First-principles data

Task: estimate the r²SCAN result for GdSb (Fm-3m, #225).
Answer: rigidity modulus 38 GPa and Young's modulus of elasticity 95 GPa

Q: What does HSE give for ClF<sub>5</sub>Na<sub>4</sub> (R-3m, #166)?
A: The computed VBM–CBM gap is 3.91 eV.

Task: estimate the r²SCAN result for Ag<sub>2</sub>RhSe<sub>4</sub>Sn (P2/m, #10).
Answer: magnetic moment per atom 0.00 Bohr magnetons per atom

Task: estimate the r²SCAN result for ClNeO<sub>4</sub>Rb (Cmcm, #63).
Answer: magnetic moment per atom 0.00 Bohr magnetons per atom